1. gold (Fm3̄m), freestanding 0.71 nm thick membrane with (111) surface orientation, made, at 300 K, for charge transport in the [101̄] direction in a slab of 3 atomic planes: RPBE on rescaled r2SCAN geometries (remark: not checked against measurements) width-normalized ballistic conductance at ΔEF = -0.2 eV 8.07 G₀/nm, width-normalized ballistic conductance at ΔEF = -0.1 eV 8.56 G₀/nm, width-normalized ballistic conductance at ΔEF = +0.1 eV 8.86 G₀/nm, width-normalized ballistic conductance at ΔEF = +0.2 eV 8.61 G₀/nm